Simulation summary

HfZrMo2S8 [Pm] by r2SCAN+rVV10 (remark: doubtful: it includes the strain energy of another functional's geometry) -> ΔH_mix relative to ZrMoS4 (R3m) and HfMoS4 (R3m) 0.085 meV atom⁻¹